Crystal & Symmetry & Method & Enthalpy of formation [eV per atom] \\
\hline
Al₂IrMg & P4₂/mnm & GGA-PBE & -0.57 \\